ilmenite MgTiO3 (10-11), 16.7 Å film by rigid-ion Morse (force field) → surface energy γ 1.77 J/m2
PtPdZn4, (100) film, about 8 Å thick (on the ordered crystal's own axes), with Cd for the outermost Zn by DFT (PBEsol) → electron work function 3.77 eV
orthorhombic V3Mo (010) [Cmcm], 4.2 Å film by hybrid DFT (HSE06) → electron work function 4.50 eV
orthorhombic ordered Ba0.25Sr0.75O2 [Pmm2] by SevenNet-0 (machine-learned potential) → isotropic shear modulus μ (Hill approximation) 16.93 GPa, VRH-averaged elastic modulus E 45.98 GPa, maximum phonon frequency at Γ (simulation cell) 836.1 cm^-1, polycrystalline Poisson's ratio ν (Hill average) 0.358, polycrystalline longitudinal sound velocity 4.469 km/s, speed of sound (shear waves, polycrystal) 2.102 km/s